Simulation summary

We ran DFT-r2SCAN on Cd₂GeSiAs₄ (I4̄, No. 82) (pressurized to 3 GPa) and found that its minimum optical phonon frequency ω_min at the Γ point (imaginary modes negative) is 43.63 1/cm.
We ran PET-OMat-S (machine-learned potential) on AgMg₃Zn₂ (Amm2, No. 38) and found that its V/N is 18 Å3/atom.
When La₂Ru₂Zn (Immm, No. 71) is calculated with MACE-MPA-0 (machine-learned potential) (remark: doubtful: the cell is unstable against strain in DFT), the Voigt–Reuss–Hill shear modulus is 8.95 GPa, the polycrystalline Young's modulus (Hill) is 25.98 GPa, the Hill-averaged Poisson ratio is 0.451, the polycrystalline longitudinal sound velocity is 3.463 km/s, the speed of sound (shear waves, polycrystal) is 1.040 km/s and the Debye temperature from elastic constants is 126.2 K.
When CaRh₂C₂ (Fddd, No. 70) is calculated with DFT-r2SCAN, the V/N is 14 Å3/atom.
When Ag₂InGaO₄ (Pmma, No. 51) is calculated with DFT-r2SCAN, the V/N is 13 Å3/atom.
When ordered Sn₀.₅Ge₀.₅Se₂ (C2, No. 5) (ε = -3% along [100], all other strain components zero) is calculated with PBEsol+SOC, the theoretical minimum direct energy gap is 1.375 eV.
We ran DFT-PBEsol on Zr6PtBi2 (P-62m) and found that its elastic constant C33 is 169.3 GPa, its elastic constant C44 is 73.25 GPa, its maximum zone-centre vibrational frequency of the computational cell is 216.1 1/cm, its Hill-averaged Poisson ratio is 0.286, its polycrystalline longitudinal sound velocity is 4.533 km/s and its speed of sound (shear waves, polycrystal) is 2.482 km/s.
We ran DSH on GaB₂As₃ (Imm2, No. 44) and found that its theoretical minimum direct energy gap is 1.467 eV.
When ordered Ti₂Mg₀.₇₅Cd₀.₂₅ (C2/m, No. 12) is calculated with PET-MAD-S 1.6 (machine-learned potential), the formation enthalpy is 0.0 eV/atom.
We ran vdW-DF on PbCdO2 (Pnma) (at 8 GPa) and found that its V/N is 16 Å3/atom.
We ran DFT-r2SCAN on ordered Mg₀.₂₅Cd₀.₇₅S (R3m, No. 160) and found that its theoretical electronic band gap is 1.9 eV.
When NiCdGa (Amm2, No. 38) is calculated with DFT-PBEsol, the V/N is 17 Å3/atom.
We ran N12 on Mg₂NbPd₃ (P4/mmm, No. 123) ((100)-plane biaxial strain: +2%) and found that its V/N is 16 Å3/atom.
When MgZrIrGa (F-43m) is calculated with SG4, the me* is 1.48 m_0.
We ran DFT (LDA) on Cs₂CaTe₂ (Ibam, No. 72) and found that its hole conductivity effective mass (directional harmonic mean) is 0.905 m_0.
When La₃Tl₃S₃TeSe₂ (Cm, No. 8) (under +1.8% shear between [100] and [010]) is calculated with DFT-PBEsol, the minimum optical phonon frequency ω_min at the Γ point (imaginary modes negative) is 32.51 1/cm, the average high-frequency dielectric constant is 8.077 and the mean long-wavelength refractive index is 2.842.
When Mg3ZnSeTe3 (Cm) (-1.5% biaxial strain in the (100) plane) is calculated with DFT-HSE06, the V/N is 30 Å3/atom.
When B₅AlAs₂Sb₄ (P3m1, No. 156) is calculated with MACE-MPA-0 (machine-learned potential) (remark: doubtful: the cell is unstable against strain in DFT), the elastic constant C44 is 35.53 GPa, the Hill-averaged Poisson ratio is 0.330, the hardness (Vickers, empirical estimate) is 6.019 GPa, the polycrystalline longitudinal sound velocity is 5.374 km/s, the speed of sound (shear waves, polycrystal) is 2.708 km/s and the Debye temperature from elastic constants is 343.2 K.
We ran MS1 on TiSi2O6 (P-31m) and found that its formation enthalpy is -2.9 eV/atom.
We ran WC on ordered Ba₀.₅Ca₀.₅S (R3̄m, No. 166) ((0001)-plane biaxial strain: +0.8%) (remark: without LO-TO splitting) and found that its highest phonon wavenumber at q = 0 (without LO–TO splitting) is 241 1/cm.
When ScAuO2 (P63/mmc) (-1% biaxial strain in the (0001) plane) is calculated with AM05, the me* is 0.58 m_0.
When Sc₅Nb₂O₁₂ (C2/m, No. 12) is calculated with DFT-PBEsol, the minimum optical phonon frequency ω_min at the Γ point (imaginary modes negative) is 95.17 1/cm.
When CuHg₂AlS₄ (I4̄, No. 82) is calculated with DFT-r2SCAN, the hole conductivity effective mass (directional harmonic mean) is 0.300 m_0.
We ran DFT-PBEsol on L21 TaNi₂Ga and found that its elastic constant C44 is 93.24 GPa and its Hill-averaged Poisson ratio is 0.401.